rubidium copper manganese telluride (RbCuMnTe2) (I-4m2), +2.4% [001] uniaxial strain; DFT-LDA; magnetic moment per atom 1.0 μ_B/atom
tungsten tantalum carbide (W2Ta2C3) (C2/m); r²SCAN; average nearest-neighbor distance at the 4-coordinate W site 2.151 Å
zinc cadmium oxide (Zn2CdO3) (Cmc21); MACE-MPA-0+D3(BJ) (machine-learned potential); V/N 13 Å³/atom
H3Se2 (P1); rev-vdW-DF2; average electron effective mass 0.46 m0